DFT results

Compound  Space group  Case  Functional  Remark  Result
Cs2LiNbSe4  Fddd  -  r²SCAN+rVV10  -  total magnetic moment per atom 0.00 μB/atom
Ag$_2$FeSnTe$_4$  I-42m, No. 121  -  DFT-r2SCAN  without scattering by spins  lattice thermal conductivity along the a axis at 300 K from the Boltzmann transport equation with r2SCAN 2.35 W m⁻¹ K⁻¹; b-axis κ$_l$ at T = 300 K obtained by solving the BTE with the r²SCAN functional 2.35 W m⁻¹ K⁻¹; c-axis phonon thermal conductivity κ$_{ph}$ at T = 300 K (Boltzmann transport equation, r²SCAN meta-GGA) 1.75 W m⁻¹ K⁻¹; mean κ$_{lat}$ at 300 K with no phonon–isotope scattering (r2SCAN phonon BTE) 2.16 W m⁻¹ K⁻¹; lattice thermal conductivity along the most conductive direction at 300 K (BTE, r2SCAN) 2.35 W m⁻¹ K⁻¹
Ca2MnGaO5  Pnma  -  DFT-r2SCAN  -  mean atomic volume 12.2 Å^3/atom
Sc$_3$Ni$_2$In$_3$  P-62m, No. 189  -  anisotropic Eliashberg theory in r²SCAN  -  T$_c$ (anisotropic Eliashberg, r2SCAN, any SOC correction included) 0.5 K
Ta6Mo5Pt  Immm  -  DFT-r2SCAN  -  elastic shear modulus 107 GPa; Young's modulus E 280 GPa
Zr3GeO8  I-42m  -  DFT-r2SCAN  -  lattice thermal conductivity along the a axis at 300 K from the Boltzmann transport equation with r2SCAN 4.87 W m⁻¹ K⁻¹; b-axis κ$_l$ at T = 300 K obtained by solving the BTE with the r²SCAN functional 4.87 W m⁻¹ K⁻¹; c-axis phonon thermal conductivity κ$_{ph}$ at T = 300 K (Boltzmann transport equation, r²SCAN meta-GGA) 3.82 W m⁻¹ K⁻¹; phonon mean free path at 50% cumulative lattice thermal conductivity at 300 K (BTE, r2SCAN) 9.6 nm; mean κ$_{lat}$ at 300 K with no phonon–isotope scattering (r2SCAN phonon BTE) 4.55 W m⁻¹ K⁻¹; 4-phonon to total scattering rate ratio for heat-carrying modes (phonon BTE, r2SCAN, 300 K) 9.3 %
Ca3Pd2Ga2  Pbcm  -  Meep, on r²SCAN  -  WGP extinction ratio at 193 nm 8.1 dB; WGP transmittance at 193 nm 21 %
Mg$_4$HgS$_5$  R3m, No. 160  -  Boltzmann equation in the hybrid HSE06  -  HSE06 BTE fraction of phonon thermal conductivity arising from intermode tunneling at 300 K 2.16 %; κ$_L$ anisotropy (max/min) at 300 K from the HSE06 phonon BTE 6.88; smallest eigenvalue of κ$_{lat}$ (HSE06, phonon BTE, T = 300 K) 1.58 W m⁻¹ K⁻¹; mean fractional phonon linewidth ⟨Γ/ω⟩ at T = 300 K from HSE06 1.7 %; average lattice thermal conductivity at 300 K from the Boltzmann transport equation (HSE06) 7.77 W m⁻¹ K⁻¹
Hg$_2$Ge$_2$AsP$_3$  C2, No. 5  temperature: 300, mass of: Hg, mass: 112.4  Boltzmann equation in r²SCAN, with Hg's mass set to 112.4  without scattering by electrons  phonon thermal conductivity along the b axis at T = 300 K from r²SCAN Boltzmann transport calculations with the mass of one atomic species modified 2.90 W m⁻¹ K⁻¹; κ$_L$ along c at 300 K (r2SCAN BTE, mass of one atomic species changed) 3.16 W m⁻¹ K⁻¹
Sr2Ti3O8  Cmm2  -  DFT-HSE06  without LO-TO splitting  maximum zone-center phonon frequency (no LO-TO splitting) 793 cm⁻¹
rock-salt neodymium monoselenide  Fm-3m, No. 225  -  phonons alone in PBEsol, at 300 K  -  electron MFP at 300 K 4.6 nm
Ti$_5$Ru$_3$  P4/mmm, No. 123  (104) slab  DFT-r2SCAN  -  workfunction 4.57 eV
KPrSiSe4  P21  -  DFT-r2SCAN  -  elastic shear modulus 13 GPa; Young's modulus E 32 GPa
K$_2$Ca$_2$Si$_2$O$_7$  P6$_3$/mmc, No. 194  -  DFT-HSE06  -  calculated min. direct gap 4.40 eV
ScVCl$_6$  P-31c, No. 163  -  HSE06+D3  -  four-phonon scattering rate normalized to the total rate for heat-carrying phonons at 300 K (BTE at the HSE06 level) 11.8 %; Λ$_{50}$ at 300 K (phonon BTE, HSE06) 18.9 nm
Cs$_4$TeO$_5$  I4, No. 79  -  DFT-r2SCAN  -  formation enthalpy -1.54 eV/atom